First-principles data

PET-OMat-S (machine-learned potential) gives Li6S2Se (#139) a formation energy from the elements of -1.3 eV atom⁻¹. MACE-MPA-0 (machine-learned potential) gives IrNiAg5 (#8) an atomic volume of 16 Å³ per atom. r2SCAN meta-GGA predicts that a (100)-oriented sodium cyanamide surface (#12) (7.1-Å-thick slab) has a CBM depth below vacuum of 1.4 eV. LAK gives a (100)-oriented MgZn2S3 surface (#36) (17.4-Å-thick slab) a CBM depth below vacuum of 3.2 eV.